In4Al3GaO12 (R3) by r²SCAN (remark: doubtful: it includes the strain energy of another functional's geometry) → alloy formation enthalpy from the R3c parent compounds InAlO3 and InGaO3 3.453 meV per atom
In4AlGa3O12 (R3) by GGA-PBE (remark: doubtful: the cell and its end members may not have kept one structure) → alloy formation enthalpy from the R3c parent compounds InAlO3 and InGaO3 3.568 meV per atom